With HSE06, we obtain for LuAlO3 (space group Pnma) a highest principal lattice thermal conductivity at 300 K from the Peierls–Boltzmann equation with the HSE06 hybrid functional of 11.06 W/m·K. With HSE06, we obtain for tetragonal ZnAl2GeN4 (space group I-42m, tetragonal) (temperature: 300) a highest principal lattice thermal conductivity at 300 K from the Peierls–Boltzmann equation with the HSE06 hybrid functional of 83.46 W/m·K, a directionally averaged lattice thermal conductivity κ_L of the isotopically pure crystal at 300 K from the HSE06 phonon BTE of 88.83 W/m·K, a 4-phonon scattering normalised by total scattering for heat-transporting modes at 300 K (phonon Boltzmann equation, HSE06 hybrid DFT) of 2.5 %, a phonon mean free path at 50% cumulative lattice thermal conductivity at 300 K (BTE, HSE06) of 331.8 nm, a BTE-calculated a-axis lattice thermal conductivity κ_L at T = 300 K at the HSE06 level of 83.46 W/m·K and a BTE-calculated LTC along the b axis at 300 K using HSE06 of 83.46 W/m·K. Calculations on trigonal La2TeS2 (space group P-3m1, trigonal) (temperature: 300) with HSE06+D3 yield a highest principal lattice thermal conductivity at 300 K from the Peierls–Boltzmann equation with the HSE06 hybrid functional of 7.13 W/m·K, a directionally averaged lattice thermal conductivity κ_L of the isotopically pure crystal at 300 K from the HSE06 phonon BTE of 6.24 W/m·K, a 4-phonon scattering normalised by total scattering for heat-transporting modes at 300 K (phonon Boltzmann equation, HSE06 hybrid DFT) of 8.0 %, a phonon mean free path at 50% cumulative lattice thermal conductivity at 300 K (BTE, HSE06) of 40.2 nm, a BTE-calculated a-axis lattice thermal conductivity κ_L at T = 300 K at the HSE06 level of 5.67 W/m·K and a BTE-calculated LTC along the b axis at 300 K using HSE06 of 5.67 W/m·K. With HSE06, we obtain for orthorhombic Mg2OS (space group Pmmn, orthorhombic) a highest principal lattice thermal conductivity at 300 K from the Peierls–Boltzmann equation with the HSE06 hybrid functional of 11.13 W/m·K and an increase in lattice thermal conductivity on isotopic purification at 300 K (HSE06) of 2.67 %. With HSE06, we obtain for orthorhombic Y2HfO5 (space group Cmcm, orthorhombic) a highest principal lattice thermal conductivity at 300 K from the Peierls–Boltzmann equation with the HSE06 hybrid functional of 12.78 W/m·K. With HSE06, we obtain for monoclinic KLiZn3O4 (space group Cm, monoclinic) (temperature: 300) a highest principal lattice thermal conductivity at 300 K from the Peierls–Boltzmann equation with the HSE06 hybrid functional of 5.18 W/m·K, a directionally averaged lattice thermal conductivity κ_L of the isotopically pure crystal at 300 K from the HSE06 phonon BTE of 3.90 W/m·K, a 4-phonon scattering normalised by total scattering for heat-transporting modes at 300 K (phonon Boltzmann equation, HSE06 hybrid DFT) of 12.0 %, a phonon mean free path at 50% cumulative lattice thermal conductivity at 300 K (BTE, HSE06) of 26.7 nm, a BTE-calculated a-axis lattice thermal conductivity κ_L at T = 300 K at the HSE06 level of 3.52 W/m·K and a BTE-calculated LTC along the b axis at 300 K using HSE06 of 5.18 W/m·K. Calculations on tetragonal Cu3PSe4 (space group I-42m, tetragonal) (temperature: 300) with HSE06 yield a highest principal lattice thermal conductivity at 300 K from the Peierls–Boltzmann equation with the HSE06 hybrid functional of 2.56 W/m·K, a directionally averaged lattice thermal conductivity κ_L of the isotopically pure crystal at 300 K from the HSE06 phonon BTE of 2.42 W/m·K, a 4-phonon scattering normalised by total scattering for heat-transporting modes at 300 K (phonon Boltzmann equation, HSE06 hybrid DFT) of 16.0 %, a phonon mean free path at 50% cumulative lattice thermal conductivity at 300 K (BTE, HSE06) of 76.8 nm, a BTE-calculated a-axis lattice thermal conductivity κ_L at T = 300 K at the HSE06 level of 2.34 W/m·K and a BTE-calculated LTC along the b axis at 300 K using HSE06 of 2.34 W/m·K. With HSE06, we obtain for Pb2PtO4 (space group P42/mbc) (temperature: 300) a highest principal lattice thermal conductivity at 300 K from the Peierls–Boltzmann equation with the HSE06 hybrid functional of 6.20 W/m·K, a directionally averaged lattice thermal conductivity κ_L of the isotopically pure crystal at 300 K from the HSE06 phonon BTE of 3.61 W/m·K, a 4-phonon scattering normalised by total scattering for heat-transporting modes at 300 K (phonon Boltzmann equation, HSE06 hybrid DFT) of 12.4 %, a phonon mean free path at 50% cumulative lattice thermal conductivity at 300 K (BTE, HSE06) of 53.8 nm, a BTE-calculated a-axis lattice thermal conductivity κ_L at T = 300 K at the HSE06 level of 2.28 W/m·K and a BTE-calculated LTC along the b axis at 300 K using HSE06 of 2.28 W/m·K.